Formula, Space group, Case, observed, Theory, Remark, Result
Au2GeMoO6, P-4, -, -, DFT-r2SCAN, -, magnetic moment per atom 0.00 μ_B/atom
K2NiC25N(PF6)F4, "P1, triclinic", -, -, r2SCAN+rVV10, the magnetic order is undecided, maximum local magnetic moment 1.63 μB; magnetic polarization J 0.05 T; energy by which FM order is favored over the best competing order 0.0 meV per magnetic atom
BaAgInP2, "I-4m2, tetragonal", -, -, HSEsol, -, theoretical E_gap 0.57 eV
ScCoBi7, "C2/m, monoclinic", -, -, r2SCAN+rVV10, -, ΔEf -0.09 eV/atom
BaCr2Te4, "C2/m, monoclinic", -, -, DFT-r2SCAN, -, ΔEf -0.89 eV/atom
L12 Fe3Ga, -, "double counting: fixed, bands: r2scan, kelvin: 600", -, "r2SCAN+DMFT at 600 K with a fixed double counting, paramagnetic", -, DMFT bandgap Eg in the PM phase 0.0 eV; largest dynamically screened local magnetic moment along a single axis in the paramagnetic phase (DMFT) 1.70 μB; maximum instantaneous local moment along a single axis (DMFT) 2.28 μB
Mn2W2O9, "C2/c, monoclinic", -, -, DFT-HSE06, -, theoretical E_gap 2.76 eV
HfN2, Pa-3, -, -, DFT-r2SCAN, -, bulk modulus B0 249 GPa
AgIn2SbTe2, "I-4m2, tetragonal", -, -, G0W0@HSE06 with spin-orbit coupling, -, signed inversion gap at the G0W0 level (negative when bands are inverted) 0.47 eV; energy margin of the class assignment at the G0W0 level 0.47 eV; lasting inversion energy from one-shot GW 0.47 eV
ScCoNi3As4, "Pm, monoclinic", -, -, r2SCAN+rVV10, -, ρ_calc 7.33 g/cm³; decomposition energy (negative if stable) 84 meV atom⁻¹; energy of cohesion 4.52 eV/atom; electronic density of states at the Fermi level N(EF) 0.47 per eV per atom
Fe3GaO6, "Pna2_1, orthorhombic", -, -, r2SCAN+U, -, bulk modulus B0 190 GPa
calcium fluoride (CaF2), "P4/mmm, tetragonal", -, CaF2 (Fm-3m): formation enthalpy -290 kcal/mol (298 K), DFT-r2SCAN, -, ΔEf -4.00 eV/atom
SrCu2F6, "Pmn2_1, orthorhombic", -, -, DFT-r2SCAN, -, ΔEf -2.58 eV/atom
Mo3NH2, P-6m2, -, -, DFT-r2SCAN, -, ΔEf -0.26 eV/atom
antimony telluroiodide (SbTeI), "P3m1, trigonal", -, -, r2SCAN+rVV10, -, theoretical Eg^dir 1.03 eV
ZrMnFe, "P-4m2, tetragonal", -, -, DFT-r2SCAN, -, maximum local magnetic moment 2.90 μB; magnetic polarization J 0.00 T; abs((N_↑ − N_↓)/(N_↑ + N_↓)) at EF 0.00 %; energy by which FM order is favored over the best competing order -36 meV per magnetic atom